Calculated properties

r²SCAN+rVV10 gives Hg3Te2S (Imm2) a bulk modulus B of 48 GPa.

r²SCAN gives HfCu2Ba2Se5 (C2/m) a formation enthalpy of -1.5 eV/atom.